Q: What does DFT (r2SCAN) give for silver replacing nitrogen in niobium nitride (NbN) in P6̄m2, no. 187?
A: The Ag Bader charge is -0.71 e, the atomic magnetic moment of silver is 0.16 μ_B, the defect relaxation volume is 16.8 Å³, the minimum Ag-Nb distance is 2.42 Å and the minimum Ag-N distance is 2.93 Å.

Q: What does DFT-PBEsol give for Co (cobalt) in P6₃/mmc, No. 194 ((0001)[1-100] shear at a constant hydrostatic pressure of 4 GPa, other stress components relaxed, stress and strain relative to the hydrostatic state)?
A: The strain enthalpy at 1.4% shear strain is 0.7 meV/atom, the strain enthalpy at 3.5% shear strain is 4.6 meV/atom, the strain enthalpy at 7% shear strain is 17.6 meV/atom, the strain enthalpy at 8.8% shear strain is 26.5 meV/atom, the strain enthalpy at 9.5% shear strain is 30.4 meV/atom and the strain enthalpy at 10.5% shear strain is 35.9 meV/atom.

Q: What does r2SCAN+rVV10 give for a vacuum-separated Hf₀.₅Zr₀.₅O₂ (110) slab containing 8 cation layers and constructed from the monoclinic structure (space group P21/c) (hafnium and zirconium occupying alternate planes, 1 NH₃ added to each face of the 38 Å² cell) (remark: not checked against measurements; sensitive to the arrangement of H)?
A: The expansion (+) or contraction (−) of the 1–2 cation layer spacing relative to bulk (numbering starts at the face with the higher vacuum level) is -16.1 %, the expansion (+) or contraction (−) of the 2–3 cation layer spacing relative to bulk (numbering starts at the face with the higher vacuum level) is 7.1 %, the expansion (+) or contraction (−) of the 3–4 cation layer spacing relative to bulk (numbering starts at the face with the higher vacuum level) is -5.2 %, the expansion (+) or contraction (−) of the 4–5 cation layer spacing relative to bulk (numbering starts at the face with the higher vacuum level) is 3.0 %, the expansion (+) or contraction (−) of the 5–6 cation layer spacing relative to bulk (numbering starts at the face with the higher vacuum level) is -5.1 % and the expansion (+) or contraction (−) of the 6–7 cation layer spacing relative to bulk (numbering starts at the face with the higher vacuum level) is 6.9 %.

Task: estimate the PBEsol ΔSCF on r2SCAN+rVV10 geometries result for an F atom (bonded to Si of the surface; F-surface Si 1.60 Å; one of 2 alike) of reacted ClF3 (split into Cl (on Ge) and 3 × F (on Si)) on bare Si0.5Ge0.5(100), with buckled dimers (p(2×2)) (coverage 0.82 per nm²) (remark: not checked against measurements; one random arrangement of the alloy; other products may be lower).
Answer: core-level F 1s binding-energy shift relative to F bonded to Cl in gaseous ClF₃, a mean over 3 such atoms -2.91 eV

Q: What does DFT (r2SCAN) give for Ga-vacancy defect near the interface of a pseudomorphically strained Al₀.₅Ga₀.₅N epilayer on GaN(0001) (4.1 Å into Al₀.₅Ga₀.₅N off interface 1, where GaN presents its Ga face (0001) to Al₀.₅Ga₀.₅N, 4×N coordination) (remark: one site in one model; one charge is only metastable; the defect moves or rebonds away from this site; the same calculation in HSE06 missed its lab check)?
A: The energy of the +3/0 transition level relative to the valence-band edge of GaN is -0.08 eV.

Q: What does HSE06 on r2SCAN geometries give for an O atom (bonded to 2 Ga and 1 Zn; 2.58 Å from the defect) at an O vacancy holding one H (charge +1; as H on metal; the missing O was bonded to 3 Ga; nearest metals Ga at 1.6 Å, Ga at 1.9 Å, Ga at 2.3 Å, Ga at 3.2 Å and Ga at 3.6 Å) in amorphous ternary oxide containing gallium and zinc in a mole ratio of 5 to 1 (remark: such values missed their lab check; a learned potential made the glass; includes a lasting rearrangement of the glass)?
A: The ¹⁷O quadrupole coupling constant (C_Q) is -3.61 MHz.

Task: estimate the hybrid DFT (HSE06) result for a Zr-on-Ga substitution next to a Zn-on-Ga substitution (Zr_Ga–Zn_Ga) in β-gallium(III) oxide (charge +1, spin 1/2, on the Ga site with 4 O at a mean 1.84 Å and the Ga site with 6 O at a mean 2.00 Å, about C1 symmetry, nucleus: Ga with 4 O at 1.83 to 1.88 Å, 3.25 Å from the atom with the most spin) (remark: the isotropic part lacks core polarization).
Answer: ⁶⁹Ga A-tensor eigenvalue of least magnitude -28.1 MHz, ⁶⁹Ga principal hyperfine coupling constant (second largest in magnitude) -29.3 MHz and ⁶⁹Ga A-tensor eigenvalue of largest magnitude -29.9 MHz

Task: estimate the harmonic transition-state theory on optB88-vdW//rev-vdW-DF2 result for the reaction O3* → O2* + O* on Rh(211) precovered with 7.5 O per nm² (1.07 nm² cell) (remark: the same calculation in rev-vdW-DF2 missed its lab check on clean surfaces' barriers; a stray imaginary mode, so a lower structure may lie near; an adsorbed state may be short-lived; it may split as it lands; the layer rearranges into a higher form than its reference, and a lower one may exist; no saddle, as the path falls straight to the products).
Answer: log10(kf/s⁻¹) at 200 °C 11.9, log10(kf/s⁻¹) at 300 °C 12.0 and log10(kf/s⁻¹) at 400 °C 12.1

Q: What does r2SCAN+rVV10 give for an N atom (bonded to 2 C and Zr, and to Hf of the surface; one of 2 alike) of intact adsorbed Zr(NMe2)4 on fluorinated monoclinic HfO₂(-111) surface (18.3 F/nm²) (surface coverage 0.76 nm⁻²) (remark: the surface is metastable, as it has a lower form; a bond of the surface opens)?
A: The length of the shortest nitrogen–carbon bond is 1.47 Å, the longest N-C bond distance is 1.48 Å, the interatomic distance between bonded N and Zr atoms is 2.29 Å, the distance from adsorbate N to the bonded surface Hf atom is 2.37 Å and the vertical offset Δz from the highest non-H atom of the pre-adsorption surface is 0.7 Å.

Task: estimate the HISS result for a regular Hf-O bond in the interfacial region of orthorhombic HfO₂(100) on amorphous SiO₂ (0.6 Å into the orthorhombic HfO2 from interface 1, total charge 0, reaction: Hf-O + H2O → Hf-OH + H-O) (remark: one path at one site in one model; a route with other bond changes is lower; not checked against measurements).
Answer: energy at the top of the minimum-energy path relative to the unreacted neutral site and isolated H₂O 0.35 eV

Task: estimate the r2SCAN-D4//ωB97X-D3(BJ) result for the ligand redistribution In(C₂H₅)Cl₂(g) + Zn(C₂H₅)₂(g) → In(C₂H₅)₂Cl(g) + Zn(C₂H₅)Cl(g) (remark: not checked against measurements).
Answer: reaction enthalpy ΔHr (298 K) -33.4 kJ mol⁻¹

Task: estimate the HSE06-D3(BJ)//r2SCAN+rVV10 result for the etch step NF3(g) → 3 F (each on 1 Si) + N (on 1 N), with the surface's Si-N parted, and Si-N and Si-N formed (NF3 breaking its N-F bond) on clean (0001) face of beta-Si₃N₄ (lateral cell size: 1.50 nm²) (remark: the surface is metastable, as it has a lower form).
Answer: calculated electronic band gap of the thin slab prior to the step, with surface states included 3.77 eV, position of the slab's highest filled level prior to reaction, with the vacuum level set to zero -6.76 eV, energy of the lowest unoccupied state of the initial slab, referenced to vacuum -2.99 eV and calculated band gap of the thin slab with adsorbed products, including surface states 2.88 eV

Q: What does transition-state theory on ωB97M(2)//ωB97M-V give for the gas-phase reaction In(OiPr) → InH + Me2CO (remark: not checked against measurements; the saddle lies below the separated products)?
A: The lg(k∞/s⁻¹) at T = 200 °C is -1.0 and the lg(k∞/s⁻¹) at T = 300 °C is 1.5.

Q: What does optB88-vdW//rev-vdW-DF2 give for SiH₂Cl₂* dissociation into SiH₂Cl* and Cl* on Si-terminated NbSi₂(10-12) with 16.3 preadsorbed F atoms per nm² (periodic surface cell of 1.53 square nanometres) (remark: the same calculation in rev-vdW-DF2 missed its lab check on clean surfaces' barriers; the layer has a lower arrangement that the search missed; the barrier may be far too high, as the path may not begin at the reactant's lowest pose; the surface itself rearranges; counts from the reactant's rearranged layer; the top may be too high, as its layer is in a higher form than the reactant's; may include a further rebuilding of the surface)?
A: The Ea,app (from the gas-phase reactant) is 4.88 eV.

Q: What does harmonic transition-state theory on rev-vdW-DF2 give for H loss from adsorbed (CH₃)₃CNH₂ to give (CH₃)₃CNH* and H* on Mo(110) after preadsorption of 2.3 C5H5 per nm² (periodic surface cell of 1.75 square nanometres) (remark: this method missed its lab check on clean surfaces' barriers; any barrier to entering the layer is left out; may be too fast, as any rise to the separated fragments isn't counted)?
A: The log10(reaction probability per collision from the gas) at 300 °C, site blocking by the layer ignored is -0.8.

Task: estimate the DD-PBE0 on HSE06 geometries result for a Cr-on-Al substitution (Cr_Al) in AlN (aluminum nitride) (0 charge state, S = 3/2, symmetry close to Cs).
Answer: combined contribution of all aluminum atoms to the net spin magnetisation 0.09 electrons, combined contribution of all chromium atoms to the net spin magnetisation 2.79 electrons and combined contribution of all nitrogen atoms to the net spin magnetisation 0.11 electrons